First-principles data

crystal & symmetry & functional & remark & mixing enthalpy with respect to Imma Ca$_{3}$GeO and Imma Ca$_{3}$SiO [meV/atom] \\
\hline
Ca$_{6}$SiGeO$_{2}$ & Imm2 & r2SCAN+rVV10 & doubtful: it includes the strain energy of another functional's geometry & -0.013 \\